Cu2FeSnSe4 in Fmm2, -2.4% biaxial strain in the (100) plane, other dimensions held
functional: GGA-PBEsol
electronic density of states near the Fermi level (within about 0.4 eV): 0.402 states/eV per atom
largest single-site spin moment (m_max): 2.966 μ_B

AuNi2 intermetallic in I4/mmm, tetragonal, no spin
functional: GGA-PBEsol
remark: doubtful
electronic density of states near the Fermi level (within about 0.4 eV): 1.462 states/eV per atom

AsP2 in Pa-3
functional: r²SCAN+rVV10
electronic density of states near the Fermi level (within about 0.4 eV): 0.295 states/eV per atom

Ta4Co6RhCu intermetallic in Cm, monoclinic, at 1.5 GPa
functional: GGA-PBEsol
electronic density of states near the Fermi level (within about 0.4 eV): 1.266 states/eV per atom
spin polarisation of the electronic states near the Fermi level: -7.82 %
largest single-site spin moment (m_max): 0.865 μ_B